First-principles data

compound & space group & measured & method & remark & result \\
\hline
NaMoSi2O6 & I41/acd & - & r2SCAN & - & total magnetic moment per atom 0.00 μB/atom \\
SrGe3 & I4/mmm & - & r2SCAN & - & total magnetic moment per atom 0.00 μB/atom \\
Lu2MgB4O10 & P21/c & - & r2SCAN & - & computed electronic band gap 5.94 eV \\
LiCa3Ag2As3 & Amm2 & - & PBE & - & total magnetic moment per atom 0.00 μB/atom \\
ilmenite-type cadmium titanate & - & density 5.8 g/cm³ (ilmenite) & vdW-DF-cx & - & crystal density 5.88 g/cm³; energy relative to competing phases -25 meV/atom \\
Rb3CdInCl6 & R-3c & - & r²SCAN+rVV10 & - & total magnetic moment per atom 0.00 μB/atom \\
Ba2NiC2Te & P2/c & - & r²SCAN+rVV10 & - & ΔH_f -0.76 eV per atom \\
YFe2Rh3Sb3 & Imm2 & - & r2SCAN & - & ΔH_f -0.47 eV per atom \\
NiPdH & P4/mmm & - & RPBE & - & potential of zero charge 0.24 V; double layer's capacitance 14.8 μF/cm² \\
NaY2TeBr5 & Pm & - & rev-vdW-DF2 & - & crystal density 4.77 g/cm³; energy relative to competing phases 57 meV/atom \\
KCuO2 (potassium cuprate(III)) & Pmmm & - & r²SCAN+rVV10 & - & crystal density 4.08 g/cm³; cohesive energy 3.86 eV per atom \\
MnV3O2(OH)9·H2O & P1 & - & r²SCAN+U+rVV10 & the magnetic order is undecided & maximum atomic magnetic moment μ_max 4.17 Bohr magnetons; magnetization 0.50 T; energy by which FM order is favored over the best competing order 0.0 meV per magnetic atom \\
NiTaReO6 & P42nm & - & r2SCAN & - & total magnetic moment per atom 0.00 μB/atom \\
La4Cu2S3 & P-3m1 & - & r2SCAN & - & volume per atom 24.2 Å3/atom \\
MgMn2Cr2Se6 & R-3 & - & r2SCAN & - & total magnetic moment per atom 0.00 μB/atom \\
Li4Fe3MoO8 & R-3m & - & r²SCAN+U & - & total magnetic moment per atom 0.00 μB/atom \\
Eu2O2(SO4) & I-42m & - & r2SCAN & - & ΔH_f -2.50 eV per atom \\
Li7Sn3 & P21/m & density 3.67 g/cm³ (monoclinic, from lattice constants) & r2SCAN & - & crystal density 3.69 g/cm³; energy relative to competing phases -2 meV/atom; cohesive energy 2.51 eV per atom; D(E_F) 0.16 per eV per atom \\
ScCrF5 & P-1 & - & r²SCAN+U+rVV10 & the magnetic order is undecided & maximum atomic magnetic moment μ_max 3.03 Bohr magnetons; magnetization 0.00 T; energy by which FM order is favored over the best competing order 0.0 meV per magnetic atom \\
FeB-type YPt & - & - & r2SCAN & - & crystal density 10.69 g/cm³; energy relative to competing phases -95 meV/atom; cohesive energy 6.25 eV per atom; D(E_F) 0.57 per eV per atom \\
YRu2Ga2 & I4/mmm & - & r2SCAN & - & total magnetic moment per atom 0.00 μB/atom \\
BiCuS2 & Pnma & band gap 1.65 eV & HSEsol & - & computed electronic band gap 1.43 eV \\
AuGaTe2 & I-42d & - & HSE06 & - & computed electronic band gap 0.20 eV \\
Ba3Pd2Ag4Ge6 & I4/mmm & - & r2SCAN & - & total magnetic moment per atom 0.00 μB/atom \\